First-principles data

wurtzite AlN(0001) slab between two MoSi2(110) contacts held at equal potential, 8 cation planes thick, tetragonal MoSi2 strained to fit the film, abrupt single-domain model, at the interface that the polarization points toward / r2SCAN+rVV10 (remark: not checked against measurements; an electrode reconstructed) / distance along the interface normal from the film's last cations to the 1st electrode layer 2.49 Å / buckling of the first electrode layer 0.32 Å / area-normalized Bader charge of the adjacent half-electrode -5.01 e/nm² / mean Bader charge on the outermost nitrogen atoms of the film -2.39 e / largest outward offset of the film's N from its terminal cation layer -0.57 Å
a shorted capacitor of tetragonal (P4mm) PbTiO3 (001) between V(001) electrodes, 16 cation planes thick, ending in TiO2 below and PbO above, bcc V strained to fit the film, abrupt single-domain model, polarized away from the top interface, at the interface that the polarization points away from / r2SCAN+rVV10 (remark: not checked against measurements; the electrode is strained by up to 7.9%) / distance along the interface normal from the film's last cations to the 1st electrode layer 2.50 Å / buckling of the first electrode layer 0.57 Å / area-normalized Bader charge of the adjacent half-electrode 3.44 e/nm² / mean Bader charge on the outermost oxygen atoms of the film -1.21 e / largest outward offset of the film's O from its terminal cation layer 0.46 Å
short-circuited W(110)/Pca2_1-Hf0.5Zr0.5O2(001)/W(110) heterostructure, 8 cation planes thick, ordered alloy, bcc W strained to fit the film, abrupt single-domain model, polarization counted from cubic fluorite, with W in place of all the outermost cations and 1 O added for each outermost cation at its top interface, polarized away from the top interface, at the interface that the polarization points away from / r2SCAN+rVV10 (remark: not checked against measurements; the film became distorted at an interface; the film reconstructed here) / distance along the interface normal from the film's last cations to the 1st electrode layer 2.70 Å / buckling of the first electrode layer 0.46 Å / area-normalized Bader charge of the adjacent half-electrode 6.68 e/nm² / mean Bader charge on the outermost oxygen atoms of the film -1.08 e / largest outward offset of the film's O from its terminal cation layer 1.14 Å
shorted thin-film capacitor of wurtzite-structured AlN(0001) with Al-terminated CoAl(001) as top and bottom electrodes, 8 cation planes thick, CsCl-type CoAl strained to fit the film, abrupt single-domain model, at the interface that the polarization points away from / r2SCAN+rVV10 (remark: not checked against measurements) / distance along the interface normal from the film's last cations to the 1st electrode layer 2.55 Å / buckling of the first electrode layer 0.16 Å / area-normalized Bader charge of the adjacent half-electrode 7.91 e/nm² / mean Bader charge on the outermost nitrogen atoms of the film -2.41 e / largest outward offset of the film's N from its terminal cation layer 0.72 Å
a shorted capacitor of tetragonal (P4mm) PbZr0.5Ti0.5O3 (001) between Ag(001) electrodes, 17 cation planes thick, ending in (Zr,Ti)O2, ordered alloy, fcc Ag strained to fit the film, abrupt single-domain model, at the interface that the polarization points away from / r2SCAN+rVV10 (remark: not checked against measurements) / distance along the interface normal from the film's last cations to the 1st electrode layer 2.58 Å / buckling of the first electrode layer 0.00 Å / area-normalized Bader charge of the adjacent half-electrode 2.09 e/nm² / mean Bader charge on the outermost oxygen atoms of the film -1.22 e / largest outward offset of the film's O from its terminal cation layer 0.34 Å
shorted thin-film capacitor of wurtzite-structured Ga0.67Sc0.33N(0001) with Nb-terminated NbN(111) as top and bottom electrodes, single-domain film 8 cation planes thick, atomically sharp contacts, less abundant cation ordered in zigzag chains, rock-salt NbN strained to match the film, interface at the head of the polarization vector / r2SCAN+rVV10 (remark: not checked against measurements; the electrode is strained by up to 6.2%) / distance along the interface normal from the film's last cations to the 1st electrode layer 2.27 Å / buckling of the first electrode layer 0.34 Å / area-normalized Bader charge of the adjacent half-electrode 2.47 e/nm² / mean Bader charge on the outermost nitrogen atoms of the film -1.68 e / largest outward offset of the film's N from its terminal cation layer -0.26 Å
wurtzite AlN(0001) slab between two NiAl(110) contacts held at equal potential, 8 cation planes thick, CsCl-type NiAl strained to fit the film, abrupt single-domain model, at the interface that the polarization points away from / r2SCAN+rVV10 (remark: not checked against measurements; the electrode is strained by up to 6.0%) / distance along the interface normal from the film's last cations to the 1st electrode layer 2.62 Å / buckling of the first electrode layer 0.54 Å / area-normalized Bader charge of the adjacent half-electrode 5.96 e/nm² / mean Bader charge on the outermost nitrogen atoms of the film -2.30 e / largest outward offset of the film's N from its terminal cation layer 0.63 Å
shorted thin-film capacitor of wurtzite-structured Al0.75Sc0.25N(0001) with C-terminated TaC(111) as top and bottom electrodes, single-domain film 8 cation planes thick, atomically sharp contacts, less abundant cation ordered in zigzag chains, rock-salt TaC strained to match the film, interface at the head of the polarization vector / r2SCAN+rVV10 (remark: not checked against measurements) / distance along the interface normal from the film's last cations to the 1st electrode layer 2.08 Å / buckling of the first electrode layer 0.09 Å / area-normalized Bader charge of the adjacent half-electrode -6.07 e/nm² / mean Bader charge on the outermost nitrogen atoms of the film -2.24 e / largest outward offset of the film's N from its terminal cation layer -0.52 Å
shorted thin-film capacitor of wurtzite-structured Al0.75Sc0.25N(0001) with Ta-terminated TaN(111) as top and bottom electrodes, thickness: 8 cation planes, alloy ordering: zigzag chains of the minority cation, electrodes: B1 TaN strained to the film, model: abrupt, single-domain, interface: the one P points away from / r2SCAN+rVV10 (remark: not checked against measurements; an electrode reconstructed) / distance along the interface normal from the film's last cations to the 1st electrode layer 2.59 Å / buckling of the first electrode layer 0.04 Å / area-normalized Bader charge of the adjacent half-electrode 4.27 e/nm² / mean Bader charge on the outermost nitrogen atoms of the film -2.11 e / largest outward offset of the film's N from its terminal cation layer 0.58 Å
SrNbO3(001)/wz-AlN(0001)/SrNbO3(001) heterostructure in short circuit with NbO2 electrode termination at both interfaces, 8 cation planes thick, cubic perovskite SrNbO3 strained to fit the film, abrupt single-domain model, at the interface that the polarization points toward / r2SCAN+rVV10 (remark: not checked against measurements; the electrode is strained by up to 5.7%; an electrode reconstructed) / distance along the interface normal from the film's last cations to the 1st electrode layer 2.35 Å / buckling of the first electrode layer 1.40 Å / area-normalized Bader charge of the adjacent half-electrode -5.67 e/nm² / mean Bader charge on the outermost nitrogen atoms of the film -2.39 e / largest outward offset of the film's N from its terminal cation layer -0.52 Å
shorted metal-ferroelectric-metal structure of Pca2_1 Hf0.5Zr0.5O2(001) with Ti-terminated TiN(111) as top and bottom electrodes, 8 cation planes thick, ordered alloy, rock-salt TiN strained to fit the film, abrupt single-domain model, polarization counted from cubic fluorite, with 1/6 O removed for each outermost cation at its top interface, polarized toward the top interface, at the interface that the polarization points toward / r2SCAN+rVV10 (remark: not checked against measurements; the film reconstructed here) / distance along the interface normal from the film's last cations to the 1st electrode layer 2.54 Å / buckling of the first electrode layer 0.29 Å / area-normalized Bader charge of the adjacent half-electrode 5.00 e/nm² / mean Bader charge on the outermost oxygen atoms of the film -1.44 e / largest outward offset of the film's O from its terminal cation layer 1.44 Å
polar Pca2_1 Hf0.5Zr0.5O2(001) slab between two CoAl(110) electrodes held at the same potential, 8 cation planes thick, ordered alloy, CsCl-type CoAl strained to fit the film, abrupt single-domain model, polarization counted from cubic fluorite, at the interface that the polarization points toward / r2SCAN+rVV10 (remark: not checked against measurements; the electrode is strained by up to 6.9%; the film reconstructed here) / distance along the interface normal from the film's last cations to the 1st electrode layer 2.44 Å / buckling of the first electrode layer 1.03 Å / area-normalized Bader charge of the adjacent half-electrode -1.09 e/nm² / mean Bader charge on the outermost oxygen atoms of the film -1.33 e / largest outward offset of the film's O from its terminal cation layer 0.47 Å
a shorted capacitor of tetragonal (P4mm) BaTiO3 (001) between Pt(001) electrodes, 21 cation planes thick, ending in BaO, fcc Pt strained to fit the film, abrupt single-domain model, at the interface that the polarization points away from / r2SCAN+rVV10 (remark: not checked against measurements) / distance along the interface normal from the film's last cations to the 1st electrode layer 2.67 Å / buckling of the first electrode layer 0.45 Å / area-normalized Bader charge of the adjacent half-electrode -0.02 e/nm² / mean Bader charge on the outermost oxygen atoms of the film -1.18 e / largest outward offset of the film's O from its terminal cation layer 0.35 Å
t-KNbO3(001) (space group P4mm) between VN(001) electrodes in short circuit, 17 cation planes thick, ending in KO, rock-salt VN strained to fit the film, abrupt single-domain model, polarity named as it started, at the interface that the polarization points toward / r2SCAN+rVV10 (remark: not checked against measurements; the film lost most of its polarization as it relaxed) / distance along the interface normal from the film's last cations to the 1st electrode layer 2.66 Å / buckling of the first electrode layer 0.82 Å / area-normalized Bader charge of the adjacent half-electrode 2.81 e/nm² / mean Bader charge on the outermost oxygen atoms of the film -1.08 e / largest outward offset of the film's O from its terminal cation layer 0.50 Å
wurtzite Al0.75Sc0.25N(0001) sandwiched between short-circuited B-terminated ZrB2(0001) electrodes, 8 cation planes thick, ordered alloy with zigzag chains of the rarer cation, AlB2-type ZrB2 strained to fit the film, abrupt single-domain model, at the interface that the polarization points away from / r2SCAN+rVV10 (remark: not checked against measurements) / distance along the interface normal from the film's last cations to the 1st electrode layer 2.31 Å / buckling of the first electrode layer 0.48 Å / area-normalized Bader charge of the adjacent half-electrode 5.18 e/nm² / mean Bader charge on the outermost nitrogen atoms of the film -2.20 e / largest outward offset of the film's N from its terminal cation layer 0.53 Å
a shorted capacitor of tetragonal (P4mm) BaTiO3 (001) between Al(001) electrodes, 16 cation planes thick, ending in TiO2 below and BaO above, fcc Al strained to fit the film, abrupt single-domain model, polarized toward the top interface, polarity named as it started, at the interface that the polarization points toward / r2SCAN+rVV10 (remark: not checked against measurements; the film lost most of its polarization as it relaxed; an electrode reconstructed) / distance along the interface normal from the film's last cations to the 1st electrode layer 2.81 Å / buckling of the first electrode layer 1.01 Å / area-normalized Bader charge of the adjacent half-electrode 3.24 e/nm² / mean Bader charge on the outermost oxygen atoms of the film -1.58 e / largest outward offset of the film's O from its terminal cation layer 0.53 Å
short-circuited W(110)/Pca2_1-HfO2(001)/W(110) heterostructure, 4 cation planes thick, bcc W strained to fit the film, abrupt single-domain model, polarization counted from cubic fluorite, at the interface that the polarization points away from / r2SCAN+rVV10 (remark: not checked against measurements) / distance along the interface normal from the film's last cations to the 1st electrode layer 2.81 Å / buckling of the first electrode layer 0.22 Å / area-normalized Bader charge of the adjacent half-electrode 3.29 e/nm² / mean Bader charge on the outermost oxygen atoms of the film -1.25 e / largest outward offset of the film's O from its terminal cation layer 1.50 Å
(001) slab of ZrO2 in the monoclinic P21/c phase between shorted Mo(110) capacitor plates, 8 cation planes thick, clamped to the polar phase's lattice, twofold axis a along the polar phase's long axis, bcc Mo strained to fit the film, abrupt single-domain model, at the wider of its two interfaces / r2SCAN+rVV10 (remark: not checked against measurements; the film reconstructed here) / distance along the interface normal from the film's last cations to the 1st electrode layer 2.76 Å / buckling of the first electrode layer 0.30 Å / area-normalized Bader charge of the adjacent half-electrode 1.54 e/nm² / mean Bader charge on the outermost oxygen atoms of the film -1.28 e / largest outward offset of the film's O from its terminal cation layer 1.29 Å
shorted metal-ferroelectric-metal structure of Pca2_1 ZrO2(001) with Ta-terminated TaC(111) as top and bottom electrodes, 8 cation planes thick, rock-salt TaC strained to fit the film, abrupt single-domain model, polarization counted from cubic fluorite, at the interface that the polarization points away from / r2SCAN+rVV10 (remark: not checked against measurements) / distance along the interface normal from the film's last cations to the 1st electrode layer 2.94 Å / buckling of the first electrode layer 0.14 Å / area-normalized Bader charge of the adjacent half-electrode 5.12 e/nm² / mean Bader charge on the outermost oxygen atoms of the film -1.35 e / largest outward offset of the film's O from its terminal cation layer 1.64 Å
tetragonal (P4mm) PbTiO3(001) sandwiched between SrO-terminated SrRuO3(001) electrodes under short-circuit conditions, 17 cation planes thick, ending in TiO2, cubic perovskite SrRuO3 strained to fit the film, abrupt single-domain model, with Al in place of all the outermost cations at its top interface, polarized toward the top interface, at the interface that the polarization points away from / r2SCAN+rVV10 (remark: not checked against measurements) / distance along the interface normal from the film's last cations to the 1st electrode layer 2.13 Å / buckling of the first electrode layer 0.34 Å / area-normalized Bader charge of the adjacent half-electrode 3.41 e/nm² / mean Bader charge on the outermost oxygen atoms of the film -1.29 e / largest outward offset of the film's O from its terminal cation layer 0.31 Å
slab of Pca2_1 Hf0.5Zr0.5O2(001) in contact on both sides with the Si face of short-circuited CoSi2(001) electrodes, 8 cation planes thick, ordered alloy, fluorite-type CoSi2 strained to fit the film, abrupt single-domain model, polarization counted from cubic fluorite, with 1 O removed for each outermost cation at its top interface, polarized away from the top interface, at the interface that the polarization points toward / r2SCAN+rVV10 (remark: not checked against measurements; the electrode is strained by up to 5.1%) / distance along the interface normal from the film's last cations to the 1st electrode layer 2.31 Å / buckling of the first electrode layer 0.07 Å / area-normalized Bader charge of the adjacent half-electrode 1.62 e/nm² / mean Bader charge on the outermost oxygen atoms of the film -1.49 e / largest outward offset of the film's O from its terminal cation layer 0.61 Å
shorted thin-film capacitor of wurtzite-structured Al0.67Sc0.33N(0001) with Ti-terminated TiN(111) as top and bottom electrodes, thickness: 8 cation planes, alloy ordering: zigzag chains of the minority cation, electrodes: B1 TiN strained to the film, model: abrupt, single-domain, interface: the one P points away from / r2SCAN+rVV10 (remark: not checked against measurements; the electrode is strained by up to 5.6%) / distance along the interface normal from the film's last cations to the 1st electrode layer 2.47 Å / buckling of the first electrode layer 0.09 Å / area-normalized Bader charge of the adjacent half-electrode 5.96 e/nm² / mean Bader charge on the outermost nitrogen atoms of the film -2.18 e / largest outward offset of the film's N from its terminal cation layer 0.86 Å
polar Pca2_1 Hf0.5Zr0.5O2(001) slab between two IrAl(110) electrodes held at the same potential, 8 cation planes thick, ordered alloy, CsCl-type IrAl strained to fit the film, abrupt single-domain model, polarization counted from cubic fluorite, at the interface that the polarization points away from / r2SCAN+rVV10 (remark: not checked against measurements) / distance along the interface normal from the film's last cations to the 1st electrode layer 2.75 Å / buckling of the first electrode layer 0.43 Å / area-normalized Bader charge of the adjacent half-electrode 3.64 e/nm² / mean Bader charge on the outermost oxygen atoms of the film -1.39 e / largest outward offset of the film's O from its terminal cation layer 1.42 Å
a shorted capacitor of polar (Pca21) Hf0.5Zr0.5O2 (001) between Ir(001) electrodes, 8 cation planes thick, ordered alloy, fcc Ir strained to fit the film, abrupt single-domain model, polarization counted from cubic fluorite, at the interface that the polarization points away from / r2SCAN+rVV10 (remark: not checked against measurements; the electrode is strained by up to 7.4%; an electrode reconstructed) / distance along the interface normal from the film's last cations to the 1st electrode layer 3.04 Å / buckling of the first electrode layer 0.60 Å / area-normalized Bader charge of the adjacent half-electrode 1.28 e/nm² / mean Bader charge on the outermost oxygen atoms of the film -1.11 e / largest outward offset of the film's O from its terminal cation layer 1.31 Å